transition-state theory on rev-vdW-DF2//r2SCAN+rVV10 gives the reaction Mo(cht)(CO)3 → C10H7MoO3* + H* (by C-H scission, on the surface's metal atoms; Mo(cht)(CO)3 = tricarbonyl(cycloheptatriene)molybdenum) at a full inhibitor layer of pyridine (bound by pyridine → C5H4N* + ½ H2; 4.5 per nm²), less one molecule per cell, on bare TiN(100) surface (in-plane cell area 1.78 nm², pressure of the gas 10 Pa) (remark: not checked against measurements; a product has no bond to the surface, and might desorb; assumes that the H is carried off; its electronic state is in doubt; with estimated vibrations) a log10(r_net / s⁻¹) per site at 150 °C, competing reactions neglected of -26.7, a log10(r_net / s⁻¹) per site at 250 °C, competing reactions neglected of -22.2 and a log10(r_net / s⁻¹) per site at 350 °C, competing reactions neglected of -19.2.

transition-state theory on rev-vdW-DF2//r2SCAN+rVV10 gives the reaction C6H6N* + NH3 → aniline + NH2* at a full inhibitor layer of aniline (bound by aniline → C6H6N* + ½ H2; 2.7 per nm²) on bare W(110) slab (in-plane cell area 1.48 nm², pressure of the gas 10 Pa) (remark: r2SCAN+rVV10 missed its lab check on layers' densities and losses; includes a rearrangement of the surface; the loss may only thin the layer) a log10(r_net / s⁻¹) per site at 150 °C, competing reactions neglected of -10.1, a log10(r_net / s⁻¹) per site at 250 °C, competing reactions neglected of -6.8, a log10(r_net / s⁻¹) per site at 350 °C, competing reactions neglected of -4.5 and a log10(r_net / s⁻¹) per site at 450 °C, competing reactions neglected of -3.0.

transition-state theory on HSE06-D3(BJ)//r2SCAN+rVV10 predicts that the reaction Hf(NO3)4 → Hf(NO3)3* + NO3* at a full inhibitor layer of acetic acid (bound by AcOH + OH* → C2H3O2* + H2O; 6.7 per nm²), less one molecule per cell, on amorphous HfO2 with 6.7 OH per 100 Å² of surface (in-plane cell area 1.19 nm², pressure of the gas 10 Pa) (remark: not checked against measurements; an unconfirmed saddle; one patch of a glass that a learned potential made; the product can fall back, so it assumes a further step that takes 1 s; with estimated vibrations) has a log10(r_net / s⁻¹) per site at 150 °C, competing reactions neglected of -18.3, a log10(r_net / s⁻¹) per site at 250 °C, competing reactions neglected of -17.3 and a log10(r_net / s⁻¹) per site at 350 °C, competing reactions neglected of -17.1.

transition-state theory on r2SCAN+rVV10 gives the reaction Ru(tmm)(CO)3 → C7H5O3Ru* + H* (by C-H scission; Ru(tmm)(CO)3 = tricarbonyl(trimethylenemethane)ruthenium) at a full inhibitor layer of p-toluidine (bound by toluidine → C7H8N* + ½ H2; 1.9 per nm²) on bare Ru(0001) slab (in-plane cell area 1.57 nm², pressure of the gas 10 Pa) (remark: not checked against measurements; no path to this product was searched; the inhibitors move aside, over an unknown barrier; with estimated vibrations) a log10(r_net / s⁻¹) per site at 150 °C, competing reactions neglected of -9.1, a log10(r_net / s⁻¹) per site at 250 °C, competing reactions neglected of -7.6 and a log10(r_net / s⁻¹) per site at 350 °C, competing reactions neglected of -6.6.

transition-state theory on r2SCAN+rVV10 gives the reaction [C4H9S]* + Co(CO)3(NO) → [C4H9S]Co(CO)2(NO)* + CO at a full inhibitor layer of butanethiol (bound by BuSH → C4H9S* + ½ H2; 6.1 per nm²) on bare Cu(111) (1.48 nm² cell, gas at 10 Pa) (remark: not checked against measurements; from a constrained structure, not a true saddle; the final products' energy is unknown; with estimated vibrations) a log10(r_net / s⁻¹) per site at 150 °C, competing reactions neglected of -38.8, a log10(r_net / s⁻¹) per site at 250 °C, competing reactions neglected of -31.4 and a log10(r_net / s⁻¹) per site at 350 °C, competing reactions neglected of -26.4.

transition-state theory on rev-vdW-DF2//r2SCAN+rVV10 gives the reaction O-H* + HfCp(NMe2)3 → O-Hf(C5H5)(NMe2)2* + HNMe2 (HfCp(NMe2)3 = (cyclopentadienyl)tris(dimethylamido)hafnium) on 4H-SiC(0001) surface with one OH group bonded to each topmost Si (in-plane cell area 0.98 nm², pressure of the gas 10 Pa) (remark: this method missed its lab check on sticking probabilities; a higher saddle may lie on the way; on the hexagonally stacked one of this polytype's two terraces) a log10(r_net / s⁻¹) per site at 150 °C, competing reactions neglected of 1.1, a log10(r_net / s⁻¹) per site at 250 °C, competing reactions neglected of 0.2, a log10(r_net / s⁻¹) per site at 350 °C, competing reactions neglected of -0.5 and a log10(r_net / s⁻¹) per site at 450 °C, competing reactions neglected of -0.9.

transition-state theory on ωB97M-V//r2SCAN+rVV10 gives the reaction Ru(cymene)(chd·H)* + H2 → RuH(cymene)* + chd·H2 on β-Si3N4(0001) with 6.0 OH and 6.0 NH per nm², carrying the product of O-H* + Ru(cymene)(chd) → O-Ru(cymene)(chd·H)* (1.50 nm² cell, gas at 10 Pa) (remark: not checked against measurements; a lower path may exist; the saddle may be that of another motion; the slab has a lower form) a log10(r_net / s⁻¹) per site at 150 °C, competing reactions neglected of -2.2, a log10(r_net / s⁻¹) per site at 250 °C, competing reactions neglected of -0.8, a log10(r_net / s⁻¹) per site at 350 °C, competing reactions neglected of 0.1 and a log10(r_net / s⁻¹) per site at 450 °C, competing reactions neglected of 0.8.

transition-state theory on HSE06-D3(BJ)//r2SCAN+rVV10 predicts that the reaction [C2H3O2]* + Mo(PhEt)2 → [C2H3O2]Mo(PhEt)* + PhEt (Mo(PhEt)2 = bis(ethylbenzene)molybdenum) at a full inhibitor layer of acetic acid (bound by AcOH + OH* → C2H3O2* + H2O; 3.4 per nm²), less one molecule per cell, on amorphous SiO2 with 4.1 OH per 100 Å² of surface (in-plane cell area 1.45 nm², pressure of the gas 10 Pa) (remark: not checked against measurements; a structure isn't fully relaxed; from a constrained structure, not a true saddle; one patch of a glass that a learned potential made; the constraint may raise the top; the products lie above the transition state; the separated products may be too high; the slab has a lower form; with estimated vibrations) has a log10(r_net / s⁻¹) per site at 150 °C, competing reactions neglected of -17.9, a log10(r_net / s⁻¹) per site at 250 °C, competing reactions neglected of -13.8 and a log10(r_net / s⁻¹) per site at 350 °C, competing reactions neglected of -11.5.

transition-state theory on rev-vdW-DF2//r2SCAN+rVV10 predicts that the reaction ZnEt2 → C4H9Zn* + H* (by C-H scission; ZnEt2 = diethylzinc) at a full inhibitor layer of butanethiol (bound by BuSH → C4H9S* + ½ H2; 5.9 per nm²), less one molecule per cell, on bare Mo(110) slab (in-plane cell area 1.54 nm², pressure of the gas 10 Pa) (remark: not checked against measurements; from a constrained structure, not a true saddle; other bonds change too; the top may be a constrained point on the way into the layer; with estimated vibrations) has a log10(r_net / s⁻¹) per site at 150 °C, competing reactions neglected of -1.7, a log10(r_net / s⁻¹) per site at 250 °C, competing reactions neglected of -1.5 and a log10(r_net / s⁻¹) per site at 350 °C, competing reactions neglected of -1.4.

transition-state theory on HSE06-D3(BJ)//r2SCAN+rVV10 predicts that the reaction O-H* + Ru(EtCp)2 → O-Ru(EtCp)* + EtCpH (Ru(EtCp)2 = bis(ethylcyclopentadienyl)ruthenium) at a full inhibitor layer of aniline (bound by aniline + OH* → C6H6N* + H2O; 4.9 per nm²), less one molecule per cell, on hydroxylated wurtzite ZnO(0001), with 5.6 bridging OH per nm² (1.44 nm² cell, gas at 10 Pa) (remark: not checked against measurements; from a constrained structure, not a true saddle; the final products' energy is unknown; the polar slab has an unscreened field; with estimated vibrations) has a log10(r_net / s⁻¹) per site at 150 °C, competing reactions neglected of -67.1, a log10(r_net / s⁻¹) per site at 250 °C, competing reactions neglected of -54.6 and a log10(r_net / s⁻¹) per site at 350 °C, competing reactions neglected of -46.0.